r²SCAN gives an O atom (bonded to 1 In, 1 Ga and 1 Zn; to 2 In, 1 Ga and 1 Zn without the defect; 2.59 Å from the defect) at interstitial H (charge -1; as a hydroxyl; nearest metals Zn at 2.4 Å, Ga at 2.4 Å, Zn at 2.5 Å, In at 2.7 Å and In at 2.8 Å) in amorphous InGaZnO4 (remark: not checked against measurements; a learned potential made the glass; metals trap two of the electrons, and in HSE06 such forms are almost never as stable as charge +1; without the cell's charged background, about 0.2 eV higher per unit of positive charge; with the core hole its sign may differ) an O 1s binding energy shift in the initial-state approximation, relative to the O mean in the pristine film of -0.72 eV and an initial-state O 1s core-level shift (CLS) from the same atom's binding energy in the pristine structure of -0.29 eV.